tetragonal TiCoAl₂ (space group P4/mmm, No. 123) | DFT (r2SCAN) | R(450 nm): 45 % | R(550 nm): 47 % | R(633 nm): 49 % | R(650 nm): 49 %
tetragonal Cu₃GaSe₄ (space group I4̄2m, No. 121) | DFT (r2SCAN) | R(450 nm): 16 % | R(550 nm): 8 % | R(633 nm): 8 % | R(650 nm): 18 %
L12 ZrRh₃ (space group Pm3̄m, No. 221) | DFT (r2SCAN) | R(450 nm): 55 % | R(550 nm): 44 % | R(633 nm): 65 % | R(650 nm): 67 %
orthorhombic LaY₂Au₆ (space group Immm, No. 71) | DFT (r2SCAN) | R(450 nm): 43 % | R(550 nm): 43 % | R(633 nm): 54 % | R(650 nm): 55 %
orthorhombic Ca₅LaPd₆ (space group Cmmm, No. 65) | DFT (r2SCAN) | R(450 nm): 43 % | R(550 nm): 61 % | R(633 nm): 67 % | R(650 nm): 68 %
orthorhombic SbP₂O₆ (space group Cmcm, No. 63) | DFT (r2SCAN) | R(450 nm): 10 % | R(550 nm): 8 % | R(633 nm): 8 % | R(650 nm): 8 %
NbPd4Ge (space group C2/c) | DFT (r2SCAN) | R(450 nm): 54 % | R(550 nm): 56 % | R(633 nm): 55 % | R(650 nm): 55 %
trigonal Sr₃ScTa₂O₉ (space group P3̄m1, No. 164) | DFT (r2SCAN) | R(450 nm): 8 % | R(550 nm): 4 % | R(633 nm): 4 % | R(650 nm): 3 %
hexagonal PaSiB (space group P6̄m2, No. 187) | DFT (r2SCAN) | R(450 nm): 48 % | R(550 nm): 47 % | R(633 nm): 48 % | R(650 nm): 49 %
orthorhombic Ti₄SiC₂ (space group Cmcm, No. 63) | DFT (r2SCAN) | R(450 nm): 49 % | R(550 nm): 48 % | R(633 nm): 44 % | R(650 nm): 44 %
Mg3RhPt2 (space group P-3m1) | DFT (r2SCAN) | R(450 nm): 57 % | R(550 nm): 65 % | R(633 nm): 67 % | R(650 nm): 67 %
trigonal CrCoAs₂ (space group P3̄m1, No. 164) | DFT (r2SCAN) | R(450 nm): 40 % | R(550 nm): 44 % | R(633 nm): 45 % | R(650 nm): 44 %